Simulation summary

| crystal | symmetry | system | functional | r2SCAN+U mean phonon thermal conductivity κph from the Boltzmann transport equation for 20 nm grains at room temperature with the mass of one atomic species altered [W/mK] |
|---|---|---|---|---|
| UGa2O6 | #162 | temperature: 300, grain: 20, mass of: Ga, mass: 52.0 | Boltzmann equation in r²SCAN+U, with Ga's mass set to 52 | 5.16 |